Formula	Space group	Case	Theory	Remark	Binding energy of a single interstitial Ag atom [eV]
Mg10Cd4SnTe16	Pma2	Ag in an interstitial position	r2SCAN+rVV10	may include the filling of a band	-0.25
SnSeS	F-43m	Ag in an interstitial position	r2SCAN+rVV10	may include the filling of a band	0.19
HgSc2SnS6	I41/amd	Ag in an interstitial position	r2SCAN+rVV10	may include the filling of a band	0.21
Mg4In4SnTe12	C2	Ag in an interstitial position	r2SCAN+rVV10	may include the filling of a band	0.59